DFT results

1. dimerized Si(100) (2×1) fully covered by NH2/H pairs, one per dimer, with the NH2 groups in line along one side of the row, In atom (in C2H6In; bonded to 2 C, and to 2 N of the surface) of the adsorbed product of the step N-H* + InMe3 → N-InMe2* + CH4, at a coverage of 0.85/nm²: r²SCAN+rVV10 (remark: the product may have lower forms) minimum In–C bond length 2.16 Å, longest In–C bond 2.17 Å, d_min(In_ads–N_surf) 2.14 Å, longest In–N bond length to the surface 2.44 Å, vertical distance above the highest heavy atom of the adsorbate-free surface 1.3 Å